Simulation summary

With r2SCAN+rVV10, we obtain for the removal of one surface atom as Nb(g) on initially bare Nb(110), after adsorbing 3.3 F per nm² (0.92 nm² cell) (remark: not checked against measurements; an upper bound) a removal energy (at the easiest site found, with any ligands taken from the surface) of 8.08 eV.